When InScSr (P4/nmm) is calculated with r²SCAN, the N(EF) is 0.13 per eV per atom. When Cu2UP2 (P-3m1) is calculated with r²SCAN, the density of states at the Fermi energy including spin-orbit interaction is 0.31 per eV per atom. We ran HSE06 on Al4Si2O9HF3 (Pc) and found that its computed minimum direct energy gap is 7.86 eV and its computed band gap including spin-orbit coupling is 7.86 eV. When MnNaI3 (P21/m) is calculated with r2SCAN+U+rVV10, the computed minimum direct energy gap is 3.17 eV and the computed band gap including spin-orbit coupling is 2.93 eV. We ran r²SCAN on Al3Pt12Sb (P4/mmm) and found that its resistivity–mean free path product along the worst axis is 71.0 ×10⁻¹⁶ Ω m². We ran r²SCAN on A15 AuNb3 and found that its Nb 4d PDOS at EF (states/eV/Nb atom) is 1.60 and its Au 5d PDOS at EF (states/eV/Au atom) is 0.31. We ran r²SCAN on CoTiY (P4/nmm) and found that its elastic constant C11 is 121 GPa, its elastic constant C12 is 107 GPa, its elastic constant C13 is 70.6 GPa, its elastic constant C33 is 110 GPa, its elastic constant C44 is 22.2 GPa and its elastic constant C66 is 29.4 GPa. We ran r²SCAN on ThCu2Rb2S4 (C2/m) and found that its rubidium 4p occupation number per atom is 6.0, its centre of gravity of the occupied Rb 4p states with respect to the top of the valence band is -11.65 eV, its copper 3d occupation number per atom is 9.7, its centre of gravity of the occupied Cu 3d states with respect to the top of the valence band is -1.87 eV, its thorium 6d occupation number per atom is 2.4 and its thorium 5f occupation number per atom is 0.7.